Calculated properties

An antimony atom occupying a bismuth lattice site in triclinic BiSrNO5 (P1) (1 in every 4 substituted) was studied in DD-r2SCANH, where its computed widest gap near the Fermi level equals 4.552 eV and its computed gap between filled and empty levels equals 4.552 eV.
Al substituting for Ge in PdGeSe3 (C2/m) (1 in 6) was studied in hybrid DFT (HSE06), where its computed widest gap near the Fermi level equals 1.459 eV and its computed gap between filled and empty levels equals 0.000 eV.
Within hybrid DFT (HSE06), monoclinic Ag3SbS2Se2 (C2) (remark: doubtful) is found to have a computed widest gap near the Fermi level of 0.905 eV.
monoclinic SnGe5Te6 (Pm) was studied in r2SCAN+SOC, where its computed widest gap near the Fermi level equals 0.442 eV and its computed gap between filled and empty levels equals 0.442 eV.
A cadmium atom occupying a gallium lattice site (site 2 of 2) in α′-Ga2S3 (Cc) (1 in every 12 substituted) was studied in HISS (remark: doubtful), where its computed widest gap near the Fermi level equals 2.313 eV, its net spin moment of the cell equals 0.000 μB and its largest spin moment on one atom equals 0.237 μB. When undoped Ga2S3 (Cc) is measured, the band gap is 3.2 eV.
Within hybrid DFT (HSE06), monoclinic GaI2 (C2) is found to have a computed widest gap near the Fermi level of 3.472 eV and a computed gap between filled and empty levels of 3.472 eV.
orthorhombic ordered Mg0.4Cd0.6Se0.4Te0.6 (Imm2) was studied in HSEsol, where its computed widest gap near the Fermi level equals 1.800 eV and its computed gap between filled and empty levels equals 1.800 eV.
Within r2SCAN+rVV10, P substituting for S (5-fold site) in Y2OS2 (P21/c) (1 in 16) is found to have a computed widest gap near the Fermi level of 1.548 eV and a computed gap between filled and empty levels of 0.922 eV.
CuC2N3 (Cmcm) was studied in r2SCAN+D3(BJ), where its computed widest gap near the Fermi level equals 2.314 eV and its computed gap between filled and empty levels equals 2.314 eV.
triclinic InSe3 (P1) was studied in SCAN0, where its computed widest gap near the Fermi level equals 2.367 eV and its computed gap between filled and empty levels equals 2.367 eV.
Within GW (G0W0 from r2SCAN), alpha-V2O5 (Pmmn) is found to have a computed widest gap near the Fermi level of 3.522 eV and a computed gap between filled and empty levels of 3.522 eV. Measurements on it find a band gap of 2.2 eV.
A neutral Zn vacancy in Cd2ZnS2Te (Cm) (36-atom cell) was studied in DFT (r2SCAN), where its computed widest gap near the Fermi level equals 1.263 eV and its computed gap between filled and empty levels equals 0.000 eV.